DFT results

| compound | case | method | remark | result |
|---|---|---|---|---|
| gallium nitride | zinc replacing gallium adjacent to the nitrogen vacancy, charge +1, spin 1/2, about Cs symmetry, nucleus: Ga with 4 N at 1.93 to 1.98 Å, 3.08 Å from the atom with the most spin, mean of 2 alike | DFT-HSE06 | this charge is never the stable one | nuclear quadrupole coupling constant (NQCC) of gallium-69 11.1 MHz; quadrupole asymmetry parameter 0.48; integrated spin magnetization in the atom's Voronoi volume 0.004 electrons; s-orbital spin population in the atom's PAW sphere 0.002 electrons; PAW-sphere p spin population of the atom 0.002 electrons; d-projected spin magnetization within the atom's PAW sphere 0.001 electrons |
| monoclinic gallium oxide | carbon replacing oxygen adjacent to magnesium replacing gallium, charge 0, spin 1/2, on the O site with 3 Ga at a mean 1.91 Å and the Ga site with 6 O at a mean 2.00 Å, about C1 symmetry, nucleus: Ga with 3 O at 1.83 to 1.89 Å and 1 C at 1.93 Å, 1.93 Å from the atom with the most spin | DFT-HSE06 | - | nuclear quadrupole coupling constant (NQCC) of gallium-69 -43.9 MHz; quadrupole asymmetry parameter 0.41; integrated spin magnetization in the atom's Voronoi volume 0.015 electrons; s-orbital spin population in the atom's PAW sphere -0.005 electrons; d-projected spin magnetization within the atom's PAW sphere 0.013 electrons |